Calculated properties

DFT-LDA run on BiO2 [I4_1/amd] finished: K_0 = 116 GPa
DFT (PBEsol) run on SrTa7O9 [P4/mmm] finished: K_0 = 235 GPa
PET-MAD-S 1.6 (machine-learned potential) run on CsBaHgBi [F-43m] finished: K_0 = 22 GPa
MACE-MPA-0 (machine-learned potential) run on Sr2In6Ga [P-3m1] finished: K_0 = 33 GPa
r2SCAN meta-GGA run on Rh3Cd2In [P4/mmm] finished: K_0 = 159 GPa
DFT-LDA run on KBrF6 [R-3m] finished: K_0 = 33 GPa
DFT-LDA run on ZrSn3Se8 [P-3m1] finished: K_0 = 42 GPa
DFT (PBEsol) run on BeHgGeSe4 [I-4] finished: K_0 = 43 GPa